{"formula": "Mg impurity in Al25Ga6In5N36", "xc": "HSE06 with charge correction, and PBE+U band edges corrected to HSE06", "transition level referenced to the VBM [eV]": 0.4679, "Eem [eV]": 2.86}